Relaxed structures from a DFT study of COOH adsorbed on Ru(0001) precovered with 5.9 CO per nm²

They can include metastable forms and reference structures, such as a clean host or a free molecule. Learned potentials proposed many of the starting structures, and made any amorphous part.

A slab (C7HO8Ru64), relaxed in rev-vdW-DF2 with the first 32 atoms held:
80
Lattice="10.8425 0 0 -5.4212 9.3898 0 0 0 22.5" pbc="T T F"
Ru 0 1.565 6
Ru 2.711 1.565 6
Ru 5.421 1.565 6
Ru 8.132 1.565 6
Ru -1.355 3.912 6
Ru 1.355 3.912 6
Ru 4.066 3.912 6
Ru 6.777 3.912 6
Ru -2.711 6.26 6
Ru 0 6.26 6
Ru 2.711 6.26 6
Ru 5.421 6.26 6
Ru -4.066 8.607 6
Ru -1.355 8.607 6
Ru 1.355 8.607 6
Ru 4.066 8.607 6
Ru 1.355 0.783 8.138
Ru 4.066 0.783 8.138
Ru 6.777 0.783 8.138
Ru 9.487 0.783 8.138
Ru 0 3.13 8.138
Ru 2.711 3.13 8.138
Ru 5.421 3.13 8.138
Ru 8.132 3.13 8.138
Ru -1.355 5.477 8.138
Ru 1.355 5.477 8.138
Ru 4.066 5.477 8.138
Ru 6.777 5.477 8.138
Ru -2.711 7.825 8.138
Ru 0 7.825 8.138
Ru 2.711 7.825 8.138
Ru 5.421 7.825 8.138
Ru -2.692 6.251 10.239
Ru 1.357 8.596 10.241
Ru 0.012 1.557 10.277
Ru 2.706 1.555 10.26
Ru 5.416 1.567 10.261
Ru 8.155 1.556 10.252
Ru -1.357 3.91 10.255
Ru 1.349 3.92 10.254
Ru 4.083 3.917 10.257
Ru 6.78 3.891 10.253
Ru 2.709 6.243 10.265
Ru 0.011 6.252 10.302
Ru 5.414 6.268 10.253
Ru -4.061 8.587 10.274
Ru -1.345 8.603 10.265
Ru 4.08 8.621 10.263
Ru 1.358 0.738 12.344
Ru 4.087 0.788 12.307
Ru 9.482 0.767 12.319
Ru 5.423 3.134 12.307
Ru 8.127 3.133 12.306
Ru 4.063 5.468 12.314
Ru 5.414 7.812 12.309
Ru 6.767 0.797 12.441
Ru -0.034 3.113 12.414
Ru 2.741 3.157 12.421
Ru -1.388 5.461 12.376
Ru 1.355 5.47 12.416
Ru 6.77 5.46 12.434
Ru 2.744 7.818 12.427
Ru -2.714 7.858 12.379
Ru 0.003 7.854 12.38
C -0.028 6.276 13.751
C 6.627 0.973 14.322
C -0.251 2.919 14.296
C 2.945 3.202 14.308
C 6.721 5.377 14.323
C 2.969 7.677 14.308
C -2.938 8.639 14.272
O 1.729 0.27 14.387
O -0.206 6.351 14.947
H -1.767 7.464 15.245
O -0.372 2.798 15.438
O -2.41 8.2 15.401
O 6.544 1.073 15.472
O 3.066 3.227 15.456
O 6.698 5.327 15.479
O 3.093 7.597 15.454

A slab (C7HO8Ru64), relaxed in rev-vdW-DF2 with the first 32 atoms held:
80
Lattice="10.8425 0 0 -5.4212 9.3898 0 0 0 22.5" pbc="T T F"
Ru 0 1.565 6
Ru 2.711 1.565 6
Ru 5.421 1.565 6
Ru 8.132 1.565 6
Ru -1.355 3.912 6
Ru 1.355 3.912 6
Ru 4.066 3.912 6
Ru 6.777 3.912 6
Ru -2.711 6.26 6
Ru 0 6.26 6
Ru 2.711 6.26 6
Ru 5.421 6.26 6
Ru -4.066 8.607 6
Ru -1.355 8.607 6
Ru 1.355 8.607 6
Ru 4.066 8.607 6
Ru 1.355 0.783 8.138
Ru 4.066 0.783 8.138
Ru 6.777 0.783 8.138
Ru 9.487 0.783 8.138
Ru 0 3.13 8.138
Ru 2.711 3.13 8.138
Ru 5.421 3.13 8.138
Ru 8.132 3.13 8.138
Ru -1.355 5.477 8.138
Ru 1.355 5.477 8.138
Ru 4.066 5.477 8.138
Ru 6.777 5.477 8.138
Ru -2.711 7.825 8.138
Ru 0 7.825 8.138
Ru 2.711 7.825 8.138
Ru 5.421 7.825 8.138
Ru 8.14 1.559 10.25
Ru 2.716 1.546 10.262
Ru 0.016 1.578 10.261
Ru 5.42 1.579 10.267
Ru -1.339 3.899 10.268
Ru 1.362 3.913 10.254
Ru 4.077 3.909 10.252
Ru 6.781 3.894 10.28
Ru -2.708 6.252 10.26
Ru -0.005 6.268 10.27
Ru 2.713 6.256 10.254
Ru 5.439 6.273 10.271
Ru -4.08 8.613 10.259
Ru -1.33 8.614 10.254
Ru 1.371 8.588 10.258
Ru 4.066 8.588 10.257
Ru 1.358 0.775 12.314
Ru 4.063 0.779 12.311
Ru 0.001 3.127 12.326
Ru 5.408 3.115 12.322
Ru -1.341 5.485 12.305
Ru 6.798 5.464 12.338
Ru -0.002 7.827 12.315
Ru 2.712 7.832 12.318
Ru 5.429 7.852 12.321
Ru 6.751 0.77 12.43
Ru 9.519 0.773 12.434
Ru 2.712 3.087 12.436
Ru 8.127 3.169 12.408
Ru 1.321 5.499 12.433
Ru 4.09 5.505 12.404
Ru -2.698 7.845 12.433
C 6.45 0.669 14.296
C 9.685 0.781 14.298
C 2.748 2.826 14.312
C 7.784 3.916 14.3
C 0.983 5.592 14.297
C 4.202 5.78 14.282
C -2.667 7.908 14.327
O 7.136 5.009 14.375
O 6.283 0.613 15.442
H 8.628 2.583 15.391
O 0.793 5.631 15.438
O 4.258 5.944 15.424
O 9.741 0.847 15.461
O 2.77 2.683 15.461
O 8.137 3.427 15.481
O -2.645 7.947 15.481

A slab (C7HO8Ru64), relaxed in rev-vdW-DF2 with the first 32 atoms held:
80
Lattice="10.8425 0 0 -5.4212 9.3898 0 0 0 22.5" pbc="T T F"
Ru 0 1.565 6
Ru 2.711 1.565 6
Ru 5.421 1.565 6
Ru 8.132 1.565 6
Ru -1.355 3.912 6
Ru 1.355 3.912 6
Ru 4.066 3.912 6
Ru 6.777 3.912 6
Ru -2.711 6.26 6
Ru 0 6.26 6
Ru 2.711 6.26 6
Ru 5.421 6.26 6
Ru -4.066 8.607 6
Ru -1.355 8.607 6
Ru 1.355 8.607 6
Ru 4.066 8.607 6
Ru 1.355 0.783 8.138
Ru 4.066 0.783 8.138
Ru 6.777 0.783 8.138
Ru 9.487 0.783 8.138
Ru 0 3.13 8.138
Ru 2.711 3.13 8.138
Ru 5.421 3.13 8.138
Ru 8.132 3.13 8.138
Ru -1.355 5.477 8.138
Ru 1.355 5.477 8.138
Ru 4.066 5.477 8.138
Ru 6.777 5.477 8.138
Ru -2.711 7.825 8.138
Ru 0 7.825 8.138
Ru 2.711 7.825 8.138
Ru 5.421 7.825 8.138
Ru 8.153 1.562 10.249
Ru 1.359 3.913 10.247
Ru 2.729 6.26 10.246
Ru 0.009 1.553 10.268
Ru 2.71 1.56 10.263
Ru 5.413 1.567 10.255
Ru -1.358 3.914 10.257
Ru 4.077 3.919 10.263
Ru 6.786 3.896 10.282
Ru -2.706 6.251 10.26
Ru -0.006 6.265 10.253
Ru 5.438 6.257 10.259
Ru -4.046 8.585 10.277
Ru -1.351 8.597 10.282
Ru 1.364 8.594 10.251
Ru 4.053 8.618 10.268
Ru 1.382 0.767 12.33
Ru 4.082 0.781 12.31
Ru 9.468 0.779 12.318
Ru 8.121 3.107 12.31
Ru 5.448 3.152 12.316
Ru 4.096 5.47 12.313
Ru 0.018 7.84 12.314
Ru 2.693 7.833 12.31
Ru 6.786 0.782 12.449
Ru -0.031 3.128 12.412
Ru 2.751 3.15 12.402
Ru 6.737 5.442 12.388
Ru -1.319 5.465 12.356
Ru 1.351 5.513 12.431
Ru 5.368 7.82 12.423
Ru -2.714 7.868 12.57
C -2.686 6.153 13.756
C 6.758 0.755 14.342
C -0.245 2.963 14.294
C 3.072 3.179 14.277
C 1.267 5.851 14.294
C 4.96 7.79 14.279
O 1.816 0.559 14.358
C -2.982 8.836 14.384
O -2.572 5.912 14.945
O -0.358 2.869 15.439
O 3.252 3.211 15.417
O 1.207 6.041 15.434
O 4.736 7.76 15.414
O 6.743 0.731 15.498
H -2.36 7.482 15.56
O -2.621 8.446 15.583

A slab (C7HO8Ru64), relaxed in rev-vdW-DF2 with the first 32 atoms held:
80
Lattice="10.8425 0 0 -5.4212 9.3898 0 0 0 22.5" pbc="T T F"
Ru 0 1.565 6
Ru 2.711 1.565 6
Ru 5.421 1.565 6
Ru 8.132 1.565 6
Ru -1.355 3.912 6
Ru 1.355 3.912 6
Ru 4.066 3.912 6
Ru 6.777 3.912 6
Ru -2.711 6.26 6
Ru 0 6.26 6
Ru 2.711 6.26 6
Ru 5.421 6.26 6
Ru -4.066 8.607 6
Ru -1.355 8.607 6
Ru 1.355 8.607 6
Ru 4.066 8.607 6
Ru 1.355 0.783 8.138
Ru 4.066 0.783 8.138
Ru 6.777 0.783 8.138
Ru 9.487 0.783 8.138
Ru 0 3.13 8.138
Ru 2.711 3.13 8.138
Ru 5.421 3.13 8.138
Ru 8.132 3.13 8.138
Ru -1.355 5.477 8.138
Ru 1.355 5.477 8.138
Ru 4.066 5.477 8.138
Ru 6.777 5.477 8.138
Ru -2.711 7.825 8.138
Ru 0 7.825 8.138
Ru 2.711 7.825 8.138
Ru 5.421 7.825 8.138
Ru 6.787 3.91 10.243
Ru -2.695 6.269 10.242
Ru 0.015 1.576 10.26
Ru 2.731 1.562 10.253
Ru 5.428 1.56 10.281
Ru 8.14 1.565 10.284
Ru -1.356 3.908 10.263
Ru 1.353 3.907 10.264
Ru 4.086 3.918 10.256
Ru 2.711 6.24 10.254
Ru 0.026 6.258 10.253
Ru 5.419 6.267 10.259
Ru -4.053 8.585 10.269
Ru -1.363 8.601 10.267
Ru 1.365 8.61 10.252
Ru 4.093 8.605 10.268
Ru 4.085 0.794 12.321
Ru 6.757 0.799 12.318
Ru 9.504 0.801 12.338
Ru 0.033 3.14 12.311
Ru 5.431 3.101 12.315
Ru 1.381 5.475 12.318
Ru 4.07 5.483 12.306
Ru -2.709 7.817 12.327
Ru 5.449 7.807 12.321
Ru 1.377 0.755 12.425
Ru 8.134 3.068 12.407
Ru 2.742 3.159 12.447
Ru -1.317 5.47 12.415
Ru 6.762 5.49 12.425
Ru 2.744 7.803 12.418
Ru 0.001 7.856 12.437
C 1.338 0.558 14.311
C 8.431 2.292 14.293
C 2.87 3.368 14.325
C -1.098 5.363 14.293
C 6.499 5.472 14.279
C 2.992 7.665 14.296
C -0.124 8.298 14.278
O 9.159 1.252 14.377
H 7.442 3.538 15.36
O -0.977 5.297 15.442
O 6.378 5.389 15.436
O 3.136 7.585 15.44
O -0.19 8.544 15.408
O 1.315 0.44 15.461
O 7.979 2.725 15.463
O 2.951 3.496 15.473

A slab (C7HO8Ru64), relaxed in rev-vdW-DF2 with the first 32 atoms held:
80
Lattice="10.8425 0 0 -5.4212 9.3898 0 0 0 22.5" pbc="T T F"
Ru 0 1.565 6
Ru 2.711 1.565 6
Ru 5.421 1.565 6
Ru 8.132 1.565 6
Ru -1.355 3.912 6
Ru 1.355 3.912 6
Ru 4.066 3.912 6
Ru 6.777 3.912 6
Ru -2.711 6.26 6
Ru 0 6.26 6
Ru 2.711 6.26 6
Ru 5.421 6.26 6
Ru -4.066 8.607 6
Ru -1.355 8.607 6
Ru 1.355 8.607 6
Ru 4.066 8.607 6
Ru 1.355 0.783 8.138
Ru 4.066 0.783 8.138
Ru 6.777 0.783 8.138
Ru 9.487 0.783 8.138
Ru 0 3.13 8.138
Ru 2.711 3.13 8.138
Ru 5.421 3.13 8.138
Ru 8.132 3.13 8.138
Ru -1.355 5.477 8.138
Ru 1.355 5.477 8.138
Ru 4.066 5.477 8.138
Ru 6.777 5.477 8.138
Ru -2.711 7.825 8.138
Ru 0 7.825 8.138
Ru 2.711 7.825 8.138
Ru 5.421 7.825 8.138
Ru 8.148 1.562 10.248
Ru 1.353 3.918 10.248
Ru -2.692 6.253 10.239
Ru 5.414 6.264 10.247
Ru 1.367 8.595 10.239
Ru 0.011 1.553 10.271
Ru 2.713 1.562 10.256
Ru 5.413 1.572 10.26
Ru -1.355 3.908 10.258
Ru 4.084 3.909 10.254
Ru 6.782 3.891 10.255
Ru 0.007 6.25 10.298
Ru 2.714 6.254 10.273
Ru -4.061 8.591 10.263
Ru -1.344 8.606 10.256
Ru 4.077 8.616 10.3
Ru 1.391 0.757 12.336
Ru 4.085 0.789 12.303
Ru 5.43 3.134 12.311
Ru 8.132 3.127 12.307
Ru 4.054 5.471 12.31
Ru 6.761 0.792 12.435
Ru 9.483 0.787 12.38
Ru -0.028 3.115 12.418
Ru 2.745 3.159 12.418
Ru -1.383 5.463 12.37
Ru 1.368 5.484 12.411
Ru 6.773 5.462 12.423
Ru 2.707 7.817 12.384
Ru 5.427 7.797 12.372
Ru -2.717 7.862 12.377
Ru 0.014 7.853 12.372
C 0.029 6.299 13.757
C 4.1 8.59 13.791
C 6.613 0.86 14.325
C -0.231 2.933 14.303
C 2.957 3.231 14.305
C 6.731 5.404 14.315
C -2.877 8.671 14.266
O 1.849 0.344 14.372
O -0.213 6.328 14.941
O 4.1 8.603 14.982
H -1.753 7.457 15.243
O -0.34 2.829 15.447
O -2.363 8.221 15.395
O 6.524 0.897 15.476
O 3.084 3.27 15.452
O 6.715 5.37 15.47
